Computed values

- CuHg2GaS4 (I-4): DFT-PBEsol elastic tensor component C44 34.20 GPa, maximum zone-centre vibrational frequency of the computational cell 337.5 cm⁻¹, Poisson's ratio (Hill) 0.349, aggregate compressional wave velocity VP 4.038 km s⁻¹, transverse sound velocity vt of the polycrystalline aggregate 1.946 km s⁻¹, Debye temperature from elastic constants 234.2 K
- Pb6SnSe7 (No. 166): PET-MAD-S 1.6 (machine-learned potential) elastic tensor component C44 36.16 GPa, Poisson's ratio (Hill) 0.295, aggregate compressional wave velocity VP 3.158 km s⁻¹, transverse sound velocity vt of the polycrystalline aggregate 1.702 km s⁻¹, Debye temperature from elastic constants 183.5 K
- Y3PdAl3Ge2 (No. 189): MACE-MPA-0 (machine-learned potential) elastic tensor component C44 65.95 GPa, Poisson's ratio (Hill) 0.266, aggregate compressional wave velocity VP 5.077 km s⁻¹, transverse sound velocity vt of the polycrystalline aggregate 2.866 km s⁻¹, Debye temperature from elastic constants 348.6 K
- LiZrRuBi (No. 216): DFT-PBEsol elastic tensor component C44 72.03 GPa, Poisson's ratio (Hill) 0.307, aggregate compressional wave velocity VP 4.607 km s⁻¹, transverse sound velocity vt of the polycrystalline aggregate 2.429 km s⁻¹, Debye temperature from elastic constants 313.9 K